Task: estimate the HSE06 hybrid DFT result for HgZn2Sn3P6 (P-4m2, no. 115) ((001)-plane biaxial strain: +3%).
Answer: calculated minimum direct energy gap 0.575 eV

Q: What does MACE-MPA-0 (machine-learned potential) give for TiNi2In (Fm-3m, no. 225) ((001)-plane biaxial strain: +0.75%)?
A: The atomic volume is 14.4 Å³/atom.

Q: What does DFT (PBEsol) give for CrO2 (P42/mnm) (on the lattice of MoO2)?
A: The net magnetization is 0.67 μB per atom.
As measured, unstrained CrO2 (rutile, P42/mnm) has a saturation moment per atom of 0.67 μB (magnetization).

Task: estimate the DFT (PBEsol) result for ordered Mg0.5Cd0.25Zn0.25Se (Pm, no. 6).
Answer: atomic volume 25.7 Å³/atom